Computed values

HSE06 gives interstitial oxygen in amorphous indium gallium zinc oxide (In:Ga:Zn = 3:1:2) (peroxide dumbbell when relaxed at charge 0, O–In 2.12/2.20 Å at one end, O–Zn 2.03 Å and O–In 2.19/2.27 Å at the other) (remark: a learned potential made the glass; not checked against measurements, and a related check on crystals missed; the RPA puts such levels lower in energy; one site in one model) a (0/−2) transition level below the conduction band of 0.74 eV.
HSE06 (relaxed in HSE06) predicts that the F_O defect in a-In-Ga-Zn-O with a cation ratio of In:Ga:Zn = 1:2:1 (O site, first coordination shell in the undefected structure: 2 Ga (1.82, 1.90 Å) + 1 In (2.20 Å)) (remark: a learned potential made the glass; not checked against measurements; one site in one model; the ion has left its site, so it's more like an interstitial near a neutral vacancy) has a (+1/−1) transition level below the conduction band of -0.63 eV.
DD-PBE0 predicts that the nitrogen-on-oxygen substitutional defect in InGaZnO₄ (amorphous, low density, 5.53 g/cm³) (O site, first coordination shell in the undefected structure: 2 Ga (1.81, 1.90 Å) + 1 In (2.14 Å)) (remark: a learned potential made the glass; not checked against measurements, and a related check on crystals missed; one site in one model) has a (+1/−1) transition level below the conduction band of 1.44 eV and a (+1/−1) transition level above the valence band of 2.21 eV.
r2SCAN gives an interstitial O₂ molecule in a-InGaZnO of composition In:Ga:Zn = 1:1:2 (site beside a cavity, triplet O₂ when q = 0, no metal–O bond at either end) (remark: a learned potential made the glass; not checked against measurements, and a related check on crystals missed; one site in one model; includes a lasting rearrangement of the glass) a (0/−2) transition level below the conduction band of 0.73 eV, a (0/−1) acceptor level below the conduction band of 0.65 eV and a (−1/−2) double acceptor level below the conduction band of 0.80 eV.
HSE06 predicts that an interstitial O₂ molecule in a-InGaZnO of composition In:Ga:Zn = 2:1:2 (site beside a cavity, triplet O₂ when q = 0, no metal–O bond at either end) (remark: a learned potential made the glass; not checked against measurements, and a related check on crystals missed; one site in one model) has a (0/−2) transition level below the conduction band of 0.04 eV, a (0/−1) acceptor level below the conduction band of 0.26 eV and a (−1/−2) double acceptor level below the conduction band of -0.18 eV.
DD-PBE0 gives the N_O defect in a-In-Ga-Zn-O with a cation ratio of In:Ga:Zn = 1:4:1 (O site, d(O–Ga) = 1.85, 1.90, 2.13 Å and d(O–Zn) = 2.20 Å in the defect-free cell) (remark: a learned potential made the glass; not checked against measurements, and a related check on crystals missed; one site in one model; includes a lasting rearrangement of the glass) a (+1/−1) transition level below the conduction band of 1.35 eV and a (+1/−1) transition level above the valence band of 2.67 eV.
HISS gives an O vacancy in amorphous In-Ga-Zn oxide (In:Ga:Zn = 5:1:6) (162-atom sample no. 4) (remark: a learned potential made the glass; not checked against measurements; corrected for the glass's own relaxation) an E_C − ε(+2/0) with each charge state at its lowest-energy site of -0.04 eV.
HISS predicts that interstitial H in non-crystalline Ga-Zn oxide of metal ratio Ga:Zn = 1:2 (sample #3, 156 atoms) (remark: a learned potential made the glass; not checked against measurements) has a charge transition level ε(+1/-1) below the CBM using the lowest-energy site of each charge state (-1 state restricted to the hydride) of -0.31 eV and an E_C − ε(+1/-1) with each charge state at its lowest-energy site of -0.31 eV.